According to WC, a neutral Pd-on-Pt antisite defect (Pd_{Pt}) in intermetallic Mg2PtPd [Cmmm] (32-atom simulation cell, with respect to the elemental phases) (remark: doubtful: it includes the strain energy of another functional's geometry) has a defect formation energy of 0.3 eV. At the r2SCAN+rVV10 level, the neutral Pb vacancy (V_{Pb}) (4-fold site) in Pb4F7I [Cmcm] (periodic cell with 24 atoms) (remark: doubtful: the moment doesn't fit the electron count, so bands are partly filled on this k-mesh) shows a net spin moment of the cell of 1.125 μB and a largest spin moment on one atom of 0.376 μB. According to optPBE-vdW, a Cu-for-Zn substitution (Cu_{Zn}) in calcium nickel zinc antimonide (Ca3Ni2Zn2Sb4) [P-3m1] (1 out of 6) (remark: doubtful: it includes the strain energy of another functional's geometry) has a substitution energy of 0.3 eV. According to r2SCAN+rVV10, a Ni-for-Ta substitution (Ni_{Ta}) in tantalum telluride (TaTe4) [C2/c] (1 out of 6) (remark: doubtful: it includes the strain energy of another functional's geometry) has a substitution energy of 2.1 eV.